First-principles data

ordered In0.25Al0.75As (space group P-43m, no. 215), Ti_Al, ordered alloy, under the most favorable growth conditions for the defect, Δμ_Ti = -1.36 eV and Δμ_Al = -0.47 eV relative to the elemental phases by r²SCAN with HSE06 band edges (remark: the defect may not keep this charge in a larger cell; not checked against measurements) => E_f(q = -2, E_F = E_VBM) 6.02 eV